Relaxed structures from a DFT study of N on O's site next to Ti on Zr's site in ZrO2 (P21/c)

They can include metastable forms and reference structures, such as a clean host or a free molecule. Learned potentials proposed many of the starting structures, and made any amorphous part.

A periodic cell (NO95TiZr47, charge +3), relaxed in r2SCAN:
144
Lattice="-4.2817 -10.4501 -5.2588 4.2817 -10.4501 5.2588 -11.1779 5.2251 5.2588" pbc="T T T"
Zr -3.363 -10.212 -3.732
O -4.974 -9.129 -2.741
O -4.603 -11.803 -2.566
O -4.471 -6.564 -2.493
O -7.718 -9.667 -1.968
O -2.612 -14.816 -1.807
O -2.657 -9.593 -1.8
O -2.594 -4.215 -1.734
Zr -6.063 -5.471 -1.523
Zr -5.988 -10.61 -1.436
Zr -3.794 -13.296 -1.084
Zr -8.957 -8.097 -1.142
Zr -3.795 -8.037 -1.093
O -7.201 -12.175 -0.896
O -2.1 -17.39 -0.773
O -2.101 -12.181 -0.819
O -7.244 -7 -0.833
O -2.084 -6.953 -0.823
O -12.398 -6.944 -0.812
O -0.203 -19.622 -0.11
O -5.385 -14.412 -0.136
O -0.236 -14.398 -0.111
O -10.541 -9.19 -0.139
O -5.377 -9.196 -0.093
O -0.249 -9.151 -0.115
O -10.553 -3.963 -0.114
O -5.2 -3.963 -0.059
O -0.272 -3.897 -0.083
O -4.89 -11.716 0.122
O -10.048 -6.525 0.099
O -4.955 -6.521 0.135
O -8.182 -8.799 0.72
O -3.058 -13.952 0.806
O -13.36 -3.48 0.831
O -8.194 -3.54 0.779
O -3.08 -8.656 0.852
N -2.566 -1.435 0.934
O -2.865 -2.849 1.041
Zr -1.339 -18.077 1.102
Zr -6.481 -12.844 1.091
Zr -1.345 -12.835 1.081
Zr -11.632 -7.624 1.101
Zr -6.533 -7.637 1.104
Zr -1.332 -7.607 1.093
Zr -11.634 -2.375 1.116
Zr -6.525 -2.401 1.103
Ti -0.926 -2.533 1.173
Zr -4.358 0.236 1.441
Zr -4.246 -15.47 1.527
Zr 0.898 -15.451 1.534
Zr -9.408 -10.246 1.52
Zr 0.903 -10.216 1.524
Zr 0.963 -5.052 1.535
Zr -9.418 -5.018 1.512
Zr -4.25 -10.223 1.55
Zr -4.33 -5.111 1.616
O -2.483 -5.949 1.716
O -2.533 -16.596 1.844
O -7.679 -11.346 1.812
O -2.527 -11.307 1.799
O -7.701 -6.152 1.846
O -12.855 -6.121 1.823
O -7.679 -0.888 1.811
O -5.811 -14.332 2.5
O -0.685 -14.329 2.526
O -10.983 -9.119 2.505
O -5.832 -9.077 2.528
O -0.663 -9.115 2.506
O -10.987 -3.884 2.512
O -5.846 -3.875 2.52
O -0.601 -3.86 2.505
O -5.818 1.34 2.482
O -5.349 -17.033 2.737
O -10.489 -11.806 2.746
O -5.352 -11.784 2.739
O -0.222 -11.799 2.734
O -10.514 -6.572 2.737
O -0.218 -6.568 2.732
O -5.341 -6.534 2.746
O -10.506 -1.333 2.741
O -5.322 -1.336 2.71
O 1.729 -9.458 3.344
O -8.635 -14.776 3.428
O -3.48 -14.814 3.441
O -8.623 -9.522 3.398
O -8.646 -4.321 3.398
O -3.499 -4.347 3.413
O -8.639 0.881 3.433
O -3.526 -9.582 3.464
Zr -6.91 -15.894 3.731
Zr -6.922 -10.661 3.727
Zr -1.817 -10.664 3.715
Zr -12.074 -5.439 3.731
Zr -1.769 -5.433 3.727
Zr -12.075 -0.204 3.737
Zr -6.927 -0.235 3.73
Zr -12.059 -10.678 3.75
Zr -6.962 -5.425 3.756
Zr -4.697 -13.291 4.141
Zr 0.379 -13.241 4.088
Zr 0.479 -8.055 4.139
Zr -9.843 -2.835 4.141
Zr -4.67 -2.814 4.137
Zr -9.804 2.401 4.135
Zr -9.805 -13.265 4.161
Zr -9.842 -8.059 4.158
Zr -4.705 -8.056 4.183
O -2.966 -12.224 4.415
O -2.96 -6.948 4.405
O -8.121 -12.144 4.48
O -8.167 -6.888 4.529
O -8.122 -1.721 4.455
O 1.886 -11.764 4.775
O -1.121 -9.166 5.127
O -6.247 -3.954 5.142
O -6.274 -9.182 5.159
O -0.726 -11.708 5.336
O -10.938 -11.709 5.395
O -5.773 -11.726 5.374
O -10.953 -6.479 5.369
O -5.8 -6.498 5.382
O -0.625 -6.5 5.37
O -5.778 -1.281 5.358
O -10.93 -1.242 5.361
O -10.984 3.923 5.379
O 1.273 -8.848 6.007
O -9.035 -3.572 6.005
O -3.914 -3.482 6.038
O -9.077 -8.754 6.058
O -3.933 -8.707 6.065
O -9.101 1.734 6.066
Zr -2.215 -7.594 6.345
Zr -7.345 -2.412 6.342
Zr -7.376 -7.62 6.387
Zr -5.127 -10.231 6.78
Zr -5.098 -4.998 6.77
O -8.566 -11.31 7.125
O -3.388 -6.091 7.063
O -8.544 -0.927 7.099
O -8.657 -6.26 7.28
O -6.692 -9.099 7.794
O -6.7 -3.899 7.773
O -6.221 -6.542 8.014
Zr -7.746 -5.355 8.967

A periodic cell (NO95TiZr47, charge +2, net moment 1 μB), relaxed in r2SCAN:
144
Lattice="-4.2817 -10.4501 -5.2588 4.2817 -10.4501 5.2588 -11.1779 5.2251 5.2588" pbc="T T T"
Zr -3.411 -10.261 -3.74
O -4.988 -9.131 -2.747
O -4.669 -11.827 -2.563
O -4.476 -6.571 -2.503
O -7.729 -9.655 -1.951
O -2.634 -14.798 -1.823
O -2.671 -9.599 -1.818
O -2.576 -4.214 -1.825
Zr -6.067 -5.462 -1.527
Zr -5.994 -10.609 -1.436
Zr -3.821 -13.283 -1.11
Zr -8.952 -8.087 -1.124
Zr -3.796 -8.041 -1.099
O -7.213 -12.167 -0.887
O -2.093 -17.392 -0.791
O -2.119 -12.177 -0.806
O -7.236 -6.989 -0.825
O -12.414 -6.935 -0.801
O -2.1 -6.931 -0.801
O -0.223 -19.631 -0.105
O -5.386 -14.401 -0.139
O -0.241 -14.397 -0.114
O -10.536 -9.185 -0.126
O -5.372 -9.178 -0.096
O -0.244 -9.174 -0.116
O -10.557 -3.963 -0.113
O -5.325 -3.95 -0.106
O -0.282 -3.915 -0.104
O -4.897 -11.706 0.128
O -10.057 -6.521 0.108
O -4.925 -6.489 0.131
O -8.172 -8.781 0.737
O -3.066 -13.947 0.8
O -3.052 -8.708 0.816
O -13.375 -3.513 0.824
O -8.211 -3.527 0.791
O -2.912 -3.469 0.832
N -2.456 -1.041 0.96
Zr -1.342 -18.063 1.107
Zr -6.482 -12.841 1.094
Zr -1.347 -12.848 1.103
Zr -11.643 -7.623 1.103
Zr -6.494 -7.607 1.115
Zr -1.324 -7.624 1.105
Ti -1.198 -2.615 1.123
Zr -11.651 -2.393 1.117
Zr -6.528 -2.397 1.118
Zr -4.252 -15.457 1.524
Zr 0.9 -15.443 1.526
Zr -9.401 -10.234 1.519
Zr 0.9 -10.244 1.548
Zr -9.418 -5.015 1.523
Zr -4.219 -5.005 1.549
Zr 0.933 -5.029 1.523
Zr -4.36 0.262 1.453
Zr -4.238 -10.219 1.552
O -2.53 -16.568 1.829
O -7.68 -11.345 1.816
O -2.524 -11.328 1.825
O -7.709 -6.15 1.844
O -12.885 -6.146 1.833
O -2.519 -6.109 1.826
O -7.688 -0.887 1.83
O -5.824 -14.327 2.502
O -0.679 -14.343 2.529
O -10.982 -9.115 2.507
O -5.825 -9.089 2.52
O -0.655 -9.125 2.514
O -10.994 -3.892 2.516
O -5.815 -3.872 2.506
O -0.661 -3.875 2.472
O -5.838 1.355 2.51
O -5.349 -17.022 2.749
O -10.499 -11.805 2.747
O -5.352 -11.785 2.748
O -10.528 -6.567 2.745
O -0.196 -6.57 2.744
O -10.514 -1.346 2.748
O -5.332 -1.325 2.729
O -0.207 -11.817 2.779
O -5.344 -6.543 2.753
O -8.643 -14.773 3.428
O -3.493 -14.802 3.439
O -8.623 -9.522 3.398
O 1.712 -9.508 3.401
O -8.634 -4.316 3.4
O -3.487 -4.342 3.435
O -8.653 0.88 3.443
O -3.501 -9.562 3.45
Zr -6.918 -15.894 3.737
Zr -12.07 -10.671 3.738
Zr -6.923 -10.663 3.73
Zr -1.8 -10.682 3.731
Zr -1.775 -5.459 3.74
Zr -12.095 -5.447 3.737
Zr -6.927 -5.433 3.738
Zr -12.076 -0.216 3.728
Zr -6.938 -0.226 3.743
Zr 0.48 -8.048 4.146
Zr -9.844 -2.851 4.15
Zr -4.674 -2.814 4.141
Zr -9.816 -13.267 4.171
Zr -4.701 -13.287 4.151
Zr 0.402 -13.302 4.171
Zr -9.841 -8.055 4.157
Zr -4.701 -8.047 4.166
Zr -9.832 2.404 4.154
O -2.981 -12.197 4.445
O -8.13 -12.151 4.477
O -8.166 -6.877 4.527
O -2.973 -6.943 4.456
O -8.129 -1.727 4.467
O 1.921 -11.791 4.886
O -6.271 -9.177 5.147
O -1.13 -9.171 5.135
O -6.249 -3.952 5.141
O -10.942 -11.71 5.386
O -5.789 -11.724 5.381
O -0.7 -11.72 5.378
O -10.96 -6.493 5.388
O -5.799 -6.495 5.385
O -0.635 -6.494 5.376
O -10.935 -1.255 5.368
O -5.786 -1.276 5.368
O -11.031 3.886 5.371
O -9.062 -8.766 6.027
O 1.215 -8.74 6.045
O -9.046 -3.579 6.035
O -3.918 -3.478 6.046
O -3.938 -8.713 6.074
O -9.085 1.711 6.051
Zr -7.37 -7.623 6.376
Zr -2.225 -7.595 6.363
Zr -7.357 -2.402 6.351
Zr -5.129 -10.228 6.784
Zr -5.1 -4.994 6.771
O -8.576 -11.338 7.118
O -3.395 -6.089 7.077
O -8.556 -0.914 7.093
O -8.656 -6.283 7.3
O -6.694 -9.1 7.784
O -6.71 -3.904 7.78
O -6.211 -6.544 8.006
Zr -7.727 -5.37 8.97

A periodic cell (NO95TiZr47, charge -1), relaxed in r2SCAN:
144
Lattice="-4.2817 -10.4501 -5.2588 4.2817 -10.4501 5.2588 -11.1779 5.2251 5.2588" pbc="T T T"
Zr -3.375 -10.226 -3.726
O -4.96 -9.105 -2.742
O -4.488 -11.788 -2.51
O -4.475 -6.571 -2.512
O -2.624 -14.793 -1.82
O -7.799 -9.574 -1.808
O -2.614 -9.557 -1.822
O -2.628 -4.349 -1.806
Zr -6.074 -10.657 -1.524
Zr -6.051 -5.445 -1.532
Zr -3.807 -13.272 -1.11
Zr -3.816 -8.061 -1.099
Zr -8.994 -8.003 -1.075
O -2.09 -17.41 -0.819
O -7.244 -12.19 -0.814
O -2.084 -12.171 -0.808
O -7.214 -6.977 -0.827
O -2.092 -6.955 -0.809
O -12.387 -6.949 -0.813
O -0.242 -19.63 -0.116
O -5.386 -14.404 -0.128
O -0.237 -14.403 -0.117
O -10.542 -9.179 -0.11
O -5.393 -9.176 -0.111
O -0.231 -9.171 -0.142
O -5.398 -3.961 -0.115
O -0.242 -3.946 -0.121
O -4.916 -11.713 0.119
O -4.907 -6.49 0.121
N -10.003 -6.374 0.175
O -3.058 -13.937 0.802
O -8.204 -8.719 0.823
O -3.055 -8.722 0.814
O -8.268 -3.593 0.819
O -13.376 -3.482 0.82
O -3.067 -3.488 0.818
Zr -1.336 -18.069 1.1
Zr -6.487 -12.841 1.102
Zr -1.334 -12.838 1.102
Zr -11.573 -7.555 1.104
Zr -6.508 -7.601 1.103
Zr -1.322 -7.611 1.094
Zr -11.612 -2.425 1.101
Zr -6.533 -2.422 1.11
Zr -1.336 -2.387 1.104
Zr -4.247 -15.454 1.514
Zr 0.916 -15.46 1.529
Zr -9.405 -10.224 1.528
Zr -4.255 -10.225 1.531
Zr 0.904 -10.226 1.524
Ti -9.381 -5.07 1.467
Zr -4.255 -5.006 1.525
Zr 0.919 -4.986 1.509
Zr -4.265 0.224 1.539
O -2.517 -16.549 1.805
O -7.677 -11.329 1.816
O -2.535 -11.34 1.835
O -12.846 -6.111 1.83
O -7.736 -6.076 1.795
O -2.527 -6.106 1.814
O -7.695 -0.902 1.824
O -2.534 -0.874 1.816
O -10.929 -3.943 2.448
O -5.815 -14.336 2.496
O -0.669 -14.329 2.513
O -10.969 -9.1 2.518
O -5.826 -9.1 2.513
O -0.676 -9.111 2.505
O -5.834 -3.886 2.511
O -0.67 -3.878 2.505
O -5.845 1.349 2.515
O -5.338 -17.017 2.723
O -10.501 -11.794 2.747
O -5.354 -11.799 2.748
O -5.381 -6.564 2.737
O -0.195 -6.572 2.741
O -10.504 -1.369 2.741
O -5.362 -1.352 2.749
O -0.201 -11.792 2.757
O -10.481 -6.561 2.77
O -3.486 -14.793 3.422
O -8.648 -9.572 3.445
O 1.656 -9.571 3.44
O -8.665 -4.376 3.433
O -3.501 -4.351 3.442
O -8.649 0.87 3.441
O -8.663 -14.8 3.453
O -3.505 -9.575 3.451
Zr -12.073 -10.665 3.73
Zr -6.926 -10.675 3.737
Zr -1.785 -10.684 3.747
Zr -12.048 -5.439 3.709
Zr -6.963 -5.434 3.72
Zr -1.766 -5.446 3.725
Zr -12.072 -0.225 3.73
Zr -6.919 -0.218 3.74
Zr -6.886 -15.883 3.774
Zr -9.818 -2.867 4.113
Zr -9.832 -13.285 4.158
Zr -4.707 -13.309 4.157
Zr 0.461 -13.283 4.162
Zr -9.839 -8.055 4.152
Zr 0.464 -8.061 4.152
Zr -4.699 -8.049 4.155
Zr -4.693 -2.838 4.157
Zr -9.817 2.394 4.172
O 2.185 -12.179 4.449
O -8.103 -6.974 4.446
O -2.966 -6.957 4.44
O -8.103 -1.747 4.438
O -8.123 -12.17 4.45
O -2.982 -12.201 4.474
O -6.313 -14.312 5.093
O -6.267 -9.176 5.141
O -1.112 -9.187 5.139
O -6.265 -3.958 5.139
O -10.944 -11.714 5.377
O -5.777 -11.703 5.376
O -0.656 -11.731 5.391
O -10.936 -6.489 5.385
O -5.782 -6.495 5.381
O -0.634 -6.494 5.364
O -10.934 -1.258 5.369
O -5.783 -1.267 5.379
O -10.942 3.961 5.379
O -9.087 -8.711 6.08
O -3.937 -8.72 6.068
O 1.213 -8.715 6.072
O -9.086 -3.495 6.064
O -3.934 -3.491 6.073
O -9.074 1.735 6.062
Zr -7.355 -7.618 6.366
Zr -2.214 -7.609 6.365
Zr -7.361 -2.396 6.36
Zr -5.126 -10.229 6.782
Zr -5.112 -5.011 6.796
O -8.542 -11.328 7.078
O -8.55 -6.103 7.076
O -3.396 -6.109 7.08
O -8.544 -0.878 7.071
O -6.693 -9.113 7.771
O -6.704 -3.882 7.77
O -6.224 -6.572 8.011
Zr -7.792 -5.445 8.993
